Simulation summary

crystal & symmetry & case & theory & result \\
\hline
Ca2AgTeO6 & P1 & F substituting for O (site 4 of 6), 1 in 18 & r2SCAN-L & near-Fermi-level density of states (DOS, window half-width ≈ 0.4 eV) 0.308 states/eV per atom \\
tetragonal Al$_{20}$Ag$_{11}$Cd & I$\bar{4}$m2 & - & SCAN+rVV10 & near-Fermi-level density of states (DOS, window half-width ≈ 0.4 eV) 0.360 states/eV per atom \\
fluorite-type PtSn2 & Fm-3m & Mn substituting for Sn, 1 in 16 & TASK & near-Fermi-level density of states (DOS, window half-width ≈ 0.4 eV) 0.267 states/eV per atom; near-E$_{F}$ spin polarization 2.20 %; cell spin magnetic moment 4.662 μ_B; maximum local spin moment 4.437 μ_B \\
fluorite-type platinum dialuminide & Fm$\bar{3}$m & Mg dopant on a Pt site (Mg$_{\mathrm{Pt}}$), 1 of 8 replaced & HSE & near-Fermi-level density of states (DOS, window half-width ≈ 0.4 eV) 0.339 states/eV per atom \\
tetragonal SnAg$_{3}$ & I4/mmm & neutral vacancy on the Sn sublattice (V$_{\mathrm{Sn}}$), 32-site supercell & HSE & near-Fermi-level density of states (DOS, window half-width ≈ 0.4 eV) 0.226 states/eV per atom \\
La2Pd4BiSb3 & P-4m2 & Cu substituting for Pd (site 2 of 3), 1 in 16 & GGA-PBEsol & near-Fermi-level density of states (DOS, window half-width ≈ 0.4 eV) 0.420 states/eV per atom \\
tetragonal Al$_{4}$Ga$_{3}$MgCa$_{2}$ & P$\bar{4}$m2 & neutral vacancy on the Ca sublattice (V$_{\mathrm{Ca}}$), 30-site supercell & LDA & near-Fermi-level density of states (DOS, window half-width ≈ 0.4 eV) 0.286 states/eV per atom \\
rhombohedral ZnRh$_{4}$Sc$_{3}$ & R$\bar{3}$m & Hf dopant on a Sc site (Hf$_{\mathrm{Sc}}$) (14-fold site), 1 of 12 replaced & LDA & near-Fermi-level density of states (DOS, window half-width ≈ 0.4 eV) 0.309 states/eV per atom \\